Calculated properties

[r2SCAN+rVV10] atomic H adsorbed on fluorinated bixbyite Y2O3(111), with 3.1 bridging F per nm², coverage 0.52 per nm²: closest bonding distance of adsorbate H to surface O = 0.96 angstrom
[r2SCAN+rVV10] atomic H adsorbed on bare anatase TiO2(001), coverage 0.78 per nm² (remark: a self-trapped state could be lower; the gap nearly closes, so it's sensitive to the cell and method; the real surface's reconstruction is left out): closest bonding distance of adsorbate H to surface O = 0.97 angstrom
[r2SCAN+rVV10] atomic H adsorbed on bare β-Ga2O3(010), coverage 0.73 per nm² (remark: a self-trapped state could be lower; the gap nearly closes, so it's sensitive to the cell and method; the surface is metastable, as it has a lower form): closest bonding distance of adsorbate H to surface O = 1.05 angstrom